Calculated properties

Compound  Case  Method  Remark  ⁷¹Ga quadrupolar coupling constant C_Q [MHz]  Quadrupolar asymmetry parameter η_Q
a-InGaZnO4 (cooling rate 270 K/ps)  Ga atom (bonded to 4 O; 2.55 Å from the defect) at interstitial H (charge -1; as H on metal; nearest metals Zn at 1.6 Å, In at 1.8 Å, Ga at 2.5 Å, Zn at 3.0 Å and In at 3.2 Å)  DFT (r2SCAN)  such values missed their lab check; a learned potential made the glass; usually not the lowest form at this charge  18.4  0.42